DFT results

| Crystal | System | Method | Remark | Solute binding energy at the most stable site relative to a substitutional site in bulk MoSi₂, negative if bound [eV] |
|---|---|---|---|---|
| Ti-on-Mo substitution at the tetragonal-MoSi₂(110)/3C-SiC(111) coincidence interface, Si-terminated on the SiC side | one solute atom per 0.71 nm², matched at 4:9 surface cells, rotated by 0.1°, SiC strained by -2% and -2.3% | RPBE | not checked against measurements; an idealized interface, with no sites tried inside the SiC | -0.82 |